CuNi₂PdSc₄ [R3̄m, No. 166], +4.5% [0001]/[11̄00] shear strain by HSE06 => lowest zone-center optical phonon frequency (negative if imaginary) 61.15 cm⁻¹